Computed values

RPBE//r2SCAN+rVV10 run on α-cristobalite SiO2(101) with 4.9 single silanols per nm², reaction O-Cu(dmap)* + HCOOH → O-Cu(O2CH)* + Hdmap (co-reactant's ligand exchange; following O-H* + Cu(dmap)2 → O-Cu(dmap)* + Hdmap; the grafted Cu is bonded to one O and one OH of the surface; dmap = 1-dimethylamino-2-propoxo), 1.63 nm² cell (remark: not checked against measurements; the reference surface relaxed to a lower form) finished: E_ads of the unreacted molecule (negative = bound) = -0.35 eV, reaction energy from separated reactants to separated products, best site found = 0.15 eV
HSE06-D3(BJ)//r2SCAN+rVV10 with a ωB97M-V cluster correction run on hydrogen-passivated Si(100)-2×1 surface with one H bonded to each dimer Si atom, reaction Si-H* + AlEt3 → Si-Et* + AlHEt2 (ligand's swap with surface hydrogen), A_cell = 1.18 nm² (remark: not checked against measurements) finished: binding energy of the reactant to the surface (negative if bound) = -0.74 eV, energy of the separated products relative to the separated reactants = -0.14 eV, ΔE_rxn from separated reactants to products still adsorbed on the surface = -0.78 eV, energy of desorption of the volatile reaction product = 0.64 eV
HSE06-D3(BJ)//r2SCAN+rVV10 with a ωB97M-V cluster correction run on H-Ge(111) surface with each top Ge atom singly terminated, etch step (*Ge)GeHCl2 + HCl(g) → *GeH + GeHCl3(g) (HCl breaking the last Ge-Ge back bond), A_cell = 1.25 nm² (remark: not checked against measurements) finished: adsorption energy ΔE_ads of the unreacted species (more negative = more strongly bound) = -0.25 eV, energy of the separated products relative to the separated reactants = 0.25 eV, E(adsorbed products) − E(separated reactants) = -0.13 eV, E_des of the gaseous product = 0.38 eV